Computed values

compound, functional, remark, "kex,down per path (T = 25 °C) [s⁻¹]", "kex,down per path (T = 100 °C) [s⁻¹]", "kex,down per path (T = 250 °C) [s⁻¹]", "kex,down per path (T = 400 °C) [s⁻¹]"
single Ni adatom at an A step (with a square microfacet) of Ru(0001), transition-state theory on RPBE with PBEsol's prefactor, "the same calculation in r2SCAN+rVV10 missed its lab check on barriers; the prefactor is assumed, and may be tenfold off", 0.028, 19, 32000, 2e+06
a single Co adatom at a close-packed step of Pt(100), transition-state theory on RPBE with r2SCAN+rVV10's prefactor, "the same calculation in r2SCAN+rVV10 missed its lab check on barriers; the prefactor is assumed, and may be tenfold off", 88, 13000, 3.6e+06, 8.4e+07